Simulation summary

We ran GGA-PBE on WReS₂TeSe (Pm) and found that its theoretical E_gap is 0.0 eV. We ran HSE06@PBE on Y2TaNbO8 (P1) and found that its theoretical E_gap is 4.7 eV. When an atomically thin sheet of SnBiSbTe₄ (R3m) (1 layer) is calculated with vdW-DF-cx, the theoretical E_gap is 0.8 eV. When a (100)-oriented surface of CsCNS (Pnma) (12.3 Å film) is calculated with LDA, the theoretical E_gap is 3.9 eV. We ran HSEsol on a (11-20)-oriented surface of Al₃PAs₂ (P3m1) (10.0 Å film) and found that its theoretical E_gap is 1.5 eV. When an atomically thin sheet of ordered In₀.₅Ga₀.₅Se (P6₃mc) (3 layers) is calculated with LDA, the theoretical E_gap is 0.8 eV. When the (11-20) surface of Cd2SeTe (P3m1) (6.8 Å film) is calculated with GGA-PBE, the theoretical E_gap is 1.7 eV. We ran GGA-PBEsol on a (001)-oriented surface of HfNb₂CN₂ (Immm) (4.7 Å film) and found that its theoretical E_gap is 0.0 eV.